Computed values

ωB97M-V//ωB97X-D3(BJ) run on bond cleavage in gaseous MoCl4I⁻ yielding MoCl4⁻ and a neutral I atom (remark: not checked against measurements; unsure, as CCSD(T) disagrees) finished: ΔE_diss(0 K) = 1.84 eV
r2SCAN run on amorphous Ga-Zn-O with Ga:Zn = 1:1, Ga atom (bonded to 5 O; to 4 O without the defect; 3.72 Å from the defect) at interstitial H (charge -1; as H on metal; nearest metals Zn at 1.6 Å, Ga at 2.2 Å, Ga at 2.4 Å, Ga at 2.9 Å and Ga at 3.0 Å) (remark: not checked against measurements; a learned potential made the glass; usually not the lowest form at this charge; without the cell's charged background, about 0.2 eV higher per unit of positive charge; with the core hole its sign may differ) finished: initial-state contribution to the Ga 1s binding energy shift from the average over Ga atoms in the defect-free film = -0.22 eV, initial-state chemical shift of the Ga 1s XPS binding energy from the same atom's defect-free value = -0.14 eV